- Ag5Zn in Pmmm: MACE-MPA-0 (machine-learned potential) arithmetic mean of the Voigt and Reuss shear moduli 20.61 GPa, modulus of elasticity (Hill average) 56.91 GPa, νH 0.381, vL (polycrystal) 3.344 km/s, S-wave velocity of the polycrystalline material 1.468 km/s, θD from the mean sound velocity 190.0 K
- MgSnN2 in I41/amd: DFT-PBEsol arithmetic mean of the Voigt and Reuss shear moduli 125.6 GPa, modulus of elasticity (Hill average) 299.8 GPa, stiffness matrix element C11 295.8 GPa, stiffness matrix element C12 100.8 GPa, stiffness matrix element C13 104.5 GPa
- Ti3HfIn2 in P4/mmm: PET-MAD-S 1.6 (machine-learned potential) arithmetic mean of the Voigt and Reuss shear moduli 49.32 GPa, modulus of elasticity (Hill average) 125.9 GPa, stiffness matrix element C11 164.5 GPa, stiffness matrix element C12 39.41 GPa, stiffness matrix element C13 71.95 GPa, stiffness matrix element C33 150.1 GPa
- Mo2RhNi in Pmmm: PET-OMat-S (machine-learned potential) arithmetic mean of the Voigt and Reuss shear moduli 108.6 GPa, modulus of elasticity (Hill average) 283.7 GPa, νH 0.307, vL (polycrystal) 6.089 km/s, S-wave velocity of the polycrystalline material 3.216 km/s, θD from the mean sound velocity 444.3 K
- Sr2HgI4 in R-3m: vdW-DF2 arithmetic mean of the Voigt and Reuss shear moduli 4.74 GPa, modulus of elasticity (Hill average) 12.11 GPa, stiffness matrix element C11 20.42 GPa, stiffness matrix element C12 5.81 GPa, stiffness matrix element C13 5.63 GPa
- LiAlTe2O8 in C2/m: SevenNet-0+D3(BJ) (machine-learned potential) arithmetic mean of the Voigt and Reuss shear moduli 33.41 GPa, modulus of elasticity (Hill average) 81.42 GPa, νH 0.219, vL (polycrystal) 4.413 km/s, S-wave velocity of the polycrystalline material 2.649 km/s, θD from the mean sound velocity 379.8 K
- CaYSi2 in Amm2: PET-OMAD-S (machine-learned potential) arithmetic mean of the Voigt and Reuss shear moduli 49.47 GPa, modulus of elasticity (Hill average) 120.6 GPa, νH 0.219, vL (polycrystal) 6.233 km/s, S-wave velocity of the polycrystalline material 3.740 km/s, θD from the mean sound velocity 441.4 K
- Mg3Hg2ZnS6 in P3m1: PET-OMAD-S (machine-learned potential) arithmetic mean of the Voigt and Reuss shear moduli 16.30 GPa, modulus of elasticity (Hill average) 44.80 GPa, stiffness matrix element C11 81.40 GPa, stiffness matrix element C12 50.90 GPa, stiffness matrix element C13 43.99 GPa, stiffness matrix element C33 92.36 GPa